Simulation summary

hydroxylated (1-102)-oriented α-Al2O3 slab with 4.1 singly coordinated and 4.1 bridging OH groups per nm², surface O atom (bonded to H and Al, and to Hf of the adsorbate; accepting an H bond from O; level with the adsorbate-free surface's top heavy atom) beside intact adsorbed HfCl4, coverage = 0.82/nm2 by PBEsol ΔSCF on r²SCAN+rVV10 geometries (remark: its lab check passed, but had no case like this; a bond of the surface opens) -> O 1s BE (vs. E_vac of the adsorbate-free surface, one-point calibration to experiment) 536.82 eV, XPS chemical shift of O 1s from the substrate component 0.96 eV
(-111) face of monoclinic-phase HfO2 hydroxylated to 2.3 terminal and 2.3 bridging OH nm⁻² with 2.3 coadsorbed H2O nm⁻², surface O atom (bonded to O and 3 Hf; 2.5 Å below the adsorbate-free surface's top heavy atom; one of 2 alike) beside reacted XeF2 (split into Xe (with no bond to the surface) and 2 × F (on Hf)), coverage = 0.76/nm2 by r²SCAN ΔSCF on r²SCAN+rVV10 geometries (remark: its lab check passed, but had no case like this; other products may be lower; less sure, as electrons probably drifted into a level that the hole pulls down) -> O 1s BE (vs. E_vac of the adsorbate-free surface, one-point calibration to experiment) 537.13 eV, XPS chemical shift of O 1s from the substrate component 2.39 eV, final-state (screening) contribution to the O 1s binding energy shift from the substrate line 0.06 eV
low-cristobalite SiO2 (101) facet terminated by single silanols at 4.9/nm², surface O atom (bonded to Si, and to Si of the adsorbate; 0.1 Å above the adsorbate-free surface's top heavy atom) beside the adsorbed product of the step O-SiMe2(NMe2)* + O3 → O-SiMe(NMe2)(OOOMe)* (earlier: SiMe2(NMe2)2 binds at O-H and loses NMe2 as HNMe2), coverage = 0.61/nm2 by PBEsol ΔSCF on r²SCAN+rVV10 geometries (remark: its lab check passed, but had no case like this; the product may have lower forms) -> O 1s BE (vs. E_vac of the adsorbate-free surface, one-point calibration to experiment) 537.74 eV, XPS chemical shift of O 1s from the substrate component -0.20 eV
monoclinic ZrO2(-111) hydroxylated to 4.5 bridged OH groups/nm², surface O atom (bonded to H and Zr, and to Hf of the adsorbate; 0.9 Å above the adsorbate-free surface's top heavy atom) beside intact adsorbed HfCp2Cl2, coverage = 0.75/nm2 by r²SCAN ΔSCF on r²SCAN+rVV10 geometries (remark: its lab check passed, but had no case like this; partly dissociated, with a bond stretched by over 18%; at best metastable, as a reacted form is lower; a bond of the surface opens) -> O 1s BE (vs. E_vac of the adsorbate-free surface, one-point calibration to experiment) 536.30 eV, XPS chemical shift of O 1s from the substrate component 1.64 eV, ΔBE_initial(O 1s) vs. substrate peak 0.66 eV, final-state (screening) contribution to the O 1s binding energy shift from the substrate line 0.98 eV